{"compound": "ordered Hf0.75Ti0.25N", "space_group": "Pm-3m", "method": "PET-OMAD-S (machine-learned potential)", "mixing energy relative to HfN and TiN in the Fm-3m structure [meV/atom]": 16.69}
{"compound": "HfZrN2", "space_group": "I41/amd", "system": "neutral Zr vacancy, 32-atom cell", "method": "r²SCAN", "density of states within about 0.4 eV of the Fermi energy [states/eV per atom]": 0.257}